Simulation summary

Formula, Space group, Theory, Result
TiWC2, "R-3m, #166", DFT (r2SCAN), formation enthalpy -0.54 eV atom⁻¹
Mg2InB2, "R-3m, #166", DFT (r2SCAN), compression modulus 90 GPa
Hf3Ni3Sb4, "I-43d, #220", DFT (r2SCAN), formation enthalpy -0.60 eV atom⁻¹
Ni2RhIr2, C2/m, "r²SCAN, from the optical spectrum", plasma frequency of the Drude term 4.13 eV